1. Hg2Mn3O8 (C2/m, #12): r2SCAN+U shear modulus 38 GPa, modulus of elasticity 104 GPa